W at the Σ5 (310)[001] symmetric tilt grain boundary in fcc Ir (most stable site, one solute atom per 0.94 nm²) was studied in r²SCAN, where its shortest W–Ir interatomic distance involving the solute equals 2.62 Å, its Bader charge of the W solute equals 1.40 e and its atomic volume of the W solute (Voronoi) equals 14.0 Å^3.